Formula & Symmetry & Functional & E(VB) − E(VB−1) [eV] \\
\hline
Bi$_2$S$_6$ScTl$_3$ & C2/m, no. 12 & r²SCAN+rVV10 & 0.67 \\